Computed values

At the rev-vdW-DF2 level, solid Ti(C15H27Si)2 (C15H27Si has SMILES Cc1c(C)c([Si](C)(C)C(C)(C)C)[c-](C)c1C) (molecular crystal, space group P21/c, 2 formula units per primitive cell, an ordered model of a disordered crystal) shows a d_avg(Ti–C) of 2.355 Å, a shortest intermolecular d(C···H) of 2.58 Å, a closest intermolecular H···H contact of 2.29 Å and a closest intermolecular C···C contact of 3.57 Å.